Calculated properties

formula	space group	case	theory	remark	result
MgZn3Se4	P-43m	Na on Zn's site, an ordered alloy	HSE06 hybrid DFT	a lower state may be missing; a charge may not be stable; the host's gap may be too narrow; not checked against measurements	(+1/0) CTL above the VBM 0.03 eV; (+1/0) CTL below the CBM 2.61 eV; (0/-1) CTL above the VBM 0.20 eV; (0/-1) CTL below the CBM 2.44 eV
corundum (Al2O3)	-	Cl–Zr complex (ClO–ZrAl), in its lowest form at each charge	r2SCAN meta-GGA	the spin is unsure; not checked against measurements	(+1/0) CTL above the VBM 5.83 eV; d(ET − EV)/dp, +1/0 level 12 meV/GPa; pressure dependence of the (+1/0) level depth below EC, d(EC − ET)/dP 37 meV/GPa
tetragonal ordered Mg0.5Zn0.5Se	P-4m2	Ta replacing Zn (TaZn), an ordered alloy	DD-RSH-CAM	spin-orbit coupling matters here, and is left out; less sure for a partly filled d or f shell	(+3/+2) CTL above the VBM 0.80 eV; (+3/+2) CTL below the CBM 2.95 eV; (+2/+1) CTL above the VBM 1.46 eV; (+2/+1) CTL below the CBM 2.29 eV; (+1/0) CTL above the VBM 3.17 eV; (+1/0) CTL below the CBM 0.59 eV
rhombohedral LaAlO3	-	Sr replacing La (SrLa), in its lowest form at each charge	HSEsol	not checked against measurements	(+1/0) CTL above the VBM 0.06 eV
CuAu-type In0.5Ga0.5As	-	Fe replacing Ga (FeGa), an ordered alloy, in its lowest form at each charge	r2SCAN meta-GGA	one charge would lose its carrier to a band; not checked against measurements	(0/-1) CTL above the VBM 0.41 eV; d(ET − EV)/dp, 0/-1 level -2 meV/GPa; pressure dependence of the (0/-1) level depth below EC, d(EC − ET)/dP 98 meV/GPa
molybdite (MoO3)	-	B replacing Mo (BMo)	HSE06 hybrid DFT	the host's gap is unsure	(-1/-3) CTL above the VBM 2.81 eV; (-1/-3) CTL below the CBM 0.70 eV
monoclinic Ga2O3	-	Ti–H complex (Ti(Ga)–H(i)), on the Ga site with 6 O neighbours at a mean 2.00 Å, net spin 0 μB at charge +2 and 1 μB at charge +1, in a metastable form at charge +1	HSE06 hybrid DFT	the pair isn't bound at some charges	(+2/+1) CTL above the VBM 3.18 eV; (+2/+1) CTL below the CBM 1.03 eV
hexagonal La2O3	P-3m1	Cd on La's site	r²SCAN with HSE06 band edges	r2SCAN misplaces the host's 4f levels; the host's gap may be too narrow; this method missed its lab check	(-1/-3) CTL above the VBM 4.29 eV; (-1/-3) CTL below the CBM 1.00 eV
tetragonal SrTiO3	-	Ir replacing Ti (IrTi), net spin 1 μB at charge 0 and 0 μB at charge -1	HSE06 hybrid DFT	depends on the cell's size; may include a distortion of the host itself	(0/-1) CTL above the VBM 1.88 eV; (0/-1) CTL below the CBM 1.48 eV
additional nickel atom in an a-C:H matrix with 36 atomic percent hydrogen	-	mean over cells' lowest sites	PBEsol on r²SCAN geometries	not checked against measurements; the glass is a bond-switching model; charge or spin leaves the guest in some cells; an electronic state is unsure; inside a band	(+2/+1) CTL above the VBM -1.31 eV
Si	-	Pt–Te complex (PtSi–TeSi), net spin 1 μB at charge +1 and 0 μB at charge 0	HSE06 hybrid DFT	the spin is unsure	(+1/0) CTL above the VBM 0.62 eV; (+1/0) CTL below the CBM 0.52 eV
zincblende ZnS	F-43m	As replacing Zn (AsZn)	G0W0 from r²SCAN + r²SCAN relaxation energies	the host's gap may be too narrow; not converged with the cell's size; not checked against measurements	(+2/+1) CTL above the VBM 0.52 eV; (+1/0) CTL above the VBM 2.26 eV; (0/-1) CTL above the VBM 3.00 eV
ordered Hf0.5Zr0.5O2	Pc	W–Y complex (WHf–YHf), an ordered alloy, in its lowest form at each charge	r2SCAN meta-GGA	not checked against measurements	(+1/0) CTL above the VBM 2.65 eV; d(ET − EV)/dp, +1/0 level 2 meV/GPa; pressure dependence of the (+1/0) level depth below EC, d(EC − ET)/dP 11 meV/GPa
GaAlSb2	P-4m2	Cr on Al's site, an ordered alloy	HSE06 hybrid DFT	spin-orbit coupling matters here, and is left out; less sure for a partly filled d or f shell; a charge may not be stable; this method missed its lab check	(+1/0) CTL above the VBM 0.02 eV; (+1/0) CTL below the CBM 1.07 eV; (-1/-2) CTL above the VBM 1.04 eV; (-1/-2) CTL below the CBM 0.05 eV
cuprite (Cu2O)	-	N–N complex (NO–NO), in its lowest form at each charge	DD-r²SCAN	the spin is unsure; not checked against measurements	(+1/0) CTL above the VBM 0.11 eV; d(ET − EV)/dp, +1/0 level -1 meV/GPa; pressure dependence of the (+1/0) level depth below EC, d(EC − ET)/dP 21 meV/GPa
cubic ordered In0.25Al0.75As	P-43m	Si replacing In (SiIn), an ordered alloy	DD-RSH-CAM	this method missed its lab check	(+1/-1) CTL above the VBM 2.11 eV; (+1/-1) CTL below the CBM 0.15 eV